Simulation summary

Within WC, Co3 Rh1 (space group R-3m) is found to have a DOS within ~0.4 eV of EF of 1.274 states/eV per atom, a spin polarization around the Fermi energy of -38.06 % and a largest on-site spin moment of 1.779 Bohr magnetons.